Calculated properties

| Formula | Space group | Case | Functional | WF [eV] |
|---|---|---|---|---|
| TiW7 | Cmmm | (010) surface, 11.2 Å film | DFT-r2SCAN | 4.80 |
| Cu (copper) | - | (111) surface slab, about 10 Å thick, with Ni for the outermost Cu | DFT (LDA) | 5.33 |